DFT results

Task: estimate the ωB97X-D3(BJ) result for gaseous CClBr2I⁻ (doublet, anion of: dibromochloroiodomethane).
Answer: Cl-C-I bond angle 108 °